MgCdZn3Te5 (magnesium cadmium zinc telluride), (010) surface slab, about 9 Å thick, orientation given in the ordered crystal's axes, with sulfur in place of the outermost tellurium; GGA-PBEsol; conduction band minimum below the vacuum level 4.0 eV
orthorhombic Ba2PtSi (barium platinum silicide) [#38], (010) face, thickness t = 7.5 Å; HSE06 hybrid DFT; DOS within ~0.2 eV of EF 0.742 states/eV per atom
La3Ga5SnO14 [P321]; HSE06 hybrid DFT; E_f -2.6 eV atom⁻¹
BaPtGa3 [I4mm], (100) surface, 11.2 Å film; r2SCAN meta-GGA; DOS within ~0.2 eV of EF 0.583 states/eV per atom
orthorhombic Ba2Pt3Ga intermetallic [#25], point defect V_{Pt}[0] (next to 3 Pt), vs. pure elements, 24 atoms/cell; PET-OMat-S (machine-learned potential); E_form 1.0 eV
MoCo5 [P-62m], (10-10) surface, 15.1 Å film; r2SCAN+rVV10 (remark: doubtful); surface energy γ 3.0 J/m2
rock-salt HfN; GGA-PBEsol; DOS within ~0.4 eV of EF 0.288 states/eV per atom
MnFe2Co3 [Cmmm], (010) surface, 8.0 Å film; SOGGA; DOS within ~0.2 eV of EF 1.119 states/eV per atom; near-EF spin polarization -27.89 %; largest on-site spin moment 3.185 μ_B
triclinic CGe10Si5 [#1], point defect V_{Si}[0] (site 1 of 5), vs. pure elements, 32 atoms/cell; GGA-PBEsol (remark: doubtful: it relaxed to a cell whose proportions differ from the given one's by over 8%); E_form 2.2 eV
Y5NiSe4 [I4/m]; OFR2; DOS within ~0.4 eV of EF 0.640 states/eV per atom
tetragonal AgInTe2 (silver indium telluride) [#122], point defect Hf_{Ag}, site fraction 1/10; r2SCAN meta-GGA (remark: doubtful); substitution energy E_sub 1.3 eV
ScBiO3 [Pnma], (100) surface, 11.7 Å film; HSE06 hybrid DFT; theoretical Eg (direct) 3.601 eV